DFT results

Compound  Space group  System  Theory  Remark  Average electron effective mass [m₀]  lab value
monoclinic MgZn5O6  Cm  +2.4% uniaxial deformation along [100], cell otherwise fixed  PBE+D3  -  0.19  -
CdAlS2Cl  P2/m  -  DFT-PBE  -  0.26  -
cubic perovskite SrSnO3  -  -  DFT-PBEsol  -  0.17  -
trigonal Al4Te2SeS  P3m1  -  PBEsol+D3  -  0.45  -
Au4O3S3  C2  +1% biaxial strain in the (001) plane  DFT (LDA)  doubtful: the gap is so narrow that the bands may be inverted  0.51  -
LiBiPb2O6  R3  -1.5% biaxial strain in the (0001) plane, other dimensions held  DFT-PBEsol  doubtful  2.16  -
rhombohedral Mg3ZnSe4  R-3m  -  DFT-PBEsol  -  0.26  -
LaY3O6  Cm  -  DFT-PBEsol  doubtful  1.04  -
gamma-GaSe  R3m  +2% biaxial strain in the (0001) plane, other dimensions held  r2SCAN+D3(BJ)  -  0.13  unstrained GaSe (phase not stated): electron mass = 0.3 m_e (along c, direct-gap conduction band minimum)
orthorhombic Ba2ScNbO6  Pmm2  -  DFT-PBE  -  1.11  -
YZnGaO4  R3m  -0.8% biaxial strain in the (10-10) plane  BLYP  -  0.37  -
rutile ZnF2  P4_2/mnm  (001) biaxial strain, ε_∥ = +2.4%, ε_⊥ = 0  DFT (LDA)  -  0.42  -
monoclinic GeSi2O6  C2  -  PBEsol+D3(BJ)  -  0.52  -
trigonal BaLi2S2  P-3m1  -  r2SCAN+D3(BJ)  -  0.65  -
ScGaN2  R-3m  -1.5% uniaxial strain along [11-20]  DFT-PBEsol  doubtful  0.48  -
α-SnCN2H5I3  Amm2  uniaxial [010] strain of +3%  DFT-r2SCAN  -  0.19  -